First-principles data

| formula | case | theory | remark | result |
|---|---|---|---|---|
| 2H-stacked WS$_{2}$ (P63/mmc) in which iron substitutes for 4.17% of the tungsten atoms (impurity density 7.7×10²⁰ cm⁻³) | bulk layered crystal, neutral periodic doping, lattice not relaxed after doping (undoped r2SCAN+rVV10), site symmetry -6m2, without SOC | LAK on r²SCAN+rVV10 geometries | not checked against measurements; another form is close in energy, and other methods may prefer it; the valence band edge is ill-defined | calculated mean energy of the lowest majority-spin impurity band in the gap (above the valence band edge) 0.32 eV; calculated bottom of the lowest majority-spin impurity band in the gap (above the valence band edge) 0.25 eV; calculated top of the lowest majority-spin impurity band in the gap (above the valence band edge) 0.40 eV; filling of the lowest majority-spin impurity band in the gap 0.0 %; share on Fe of the lowest majority-spin impurity band in the gap 7 %; share on Fe's neighbors of the lowest majority-spin impurity band in the gap 14 % |
| HfS$_{2}$ (P-3m1) with V replacing 11.1% of the Hf atoms, i.e. 1.7×10²¹ V atoms per cm³ | layered bulk, periodic dopants (q = 0), undoped r2SCAN+rVV10 cell, w/o SOC | HSE06 on r²SCAN+rVV10 geometries | not checked against measurements | calculated mean energy of the lowest majority-spin impurity band in the gap (above the valence band edge) 0.69 eV; calculated bottom of the lowest majority-spin impurity band in the gap (above the valence band edge) 0.57 eV; calculated top of the lowest majority-spin impurity band in the gap (above the valence band edge) 0.83 eV; filling of the lowest majority-spin impurity band in the gap 0.0 %; share on V of the lowest majority-spin impurity band in the gap 75 %; share on V's neighbors of the lowest majority-spin impurity band in the gap 13 % |